We ran r2SCAN+rVV10 on single Bi atom on suspended graphene with a one-ring pore (six C atoms removed) and O substituted at its 6 rim sites (transition-state structure for through-plane migration across the sheet) (remark: the spin state depends on the k-mesh; the top is a crossing of two electronic states) and found that its m_Hirshfeld(Bi) is 2.15 μ_B and its net spin moment is 2.9 μ_B.
When Bi single atom + V_S(top) + V_S(bottom), nearest pair, in free-standing 1T-ZrS₂ monolayer (transition-state structure for through-plane migration across the sheet) is calculated with r2SCAN+rVV10 (remark: the spin state depends on the k-mesh), the m_Hirshfeld(Bi) is 0.01 μ_B and the net spin moment is 1 μ_B.